{"formula": "α-cristobalite SiO2(101) surface with 4.9 single silanol groups per nm²", "case": "band of the O-H stretch of hydrogen-bonded OH bonded to Hf and Si (one mode per cell) at the reacting site before the step O-HfCl3* + O → O-HfOCl2* + Cl (earlier: HfCl4 binds at O-H and loses Cl as HCl), computational cell 1.6 nm² in area", "xc": "DFT (PBEsol)", "remark": "not checked against measurements; rough, from few k-points", "total in-plane IR intensity per cell (both components added) [km/mol]": 840}
{"formula": "reaction ScBr* + H* → Sc* + HBr* on Sc/Si-terminated ScSi(010) (axes c < a < b)", "xc": "r2SCAN+rVV10//rev-vdW-DF2", "remark": "the same calculation in rev-vdW-DF2 missed its lab check; the path's real top is probably higher; a lower minimum lies just before the saddle; only an estimate, as no saddle converged; the top lies below the separated reactants or products", "ETS − EIS, with the reactants adsorbed separately as the initial state [eV]": 3.40}
{"formula": "reaction of H3O⁺(aq) with the InN model cluster In(OH)F(H2O)-NHIn(OH)2(H2O) that hydrolyzes the In–N bond", "case": "3 extra explicit H2O, [etchant] = 1 M, hydrolysis pathway", "xc": "ωB97M-V/SMD//B3LYP-D4", "remark": "this method missed its lab check; includes the metal's uptake of water; the metal may hold too few waters; forms with a further bridge, which can be much lower, were left out", "reactant-complex free energy at 25 °C, referenced to the free reactants [kJ mol⁻¹]": -77.0, "TS ΔG relative to infinitely separated reactants, In-N cleavage and H transfer, 25 °C [kJ mol⁻¹]": 2.7, "Gibbs free energy of the product complex relative to the separated reactants at 25 °C [kJ mol⁻¹]": -88.5}
{"formula": "Ga vacancy near the interface of coherently strained Al0.25Ga0.75N on GaN(0001)", "case": "in Al0.25Ga0.75N, 1.0 Å from interface 2 (GaN (000-1), N face, against Al0.25Ga0.75N), 4 N neighbours", "xc": "r2SCAN meta-GGA", "remark": "one site in one model; the defect moves or rebonds away from this site; not converged with the cell's size; the same calculation in HSE06 missed its lab check", "effective U for charge state +3 [eV]": 0.89}